Within r²SCAN, MgSrSF2 in P4mm is found to have a B_0 of 65 GPa.
Within r²SCAN, In3Ir2Ti2Hf in Amm2 is found to have a B_0 of 147 GPa.